Formula & Space group & Method & Computed direct band gap [eV] & Computed fundamental gap including spin–orbit effects [eV] \\
\hline
C$_5$H$_6$ClCrNO$_3$ & Cc, monoclinic & DFT-HSE06 & 4.22 & 4.22 \\
C$_5$H$_5$N$_2$NaO$_4$ & P$\bar{1}$, triclinic & DFT-HSE06 & 3.09 & 2.58 \\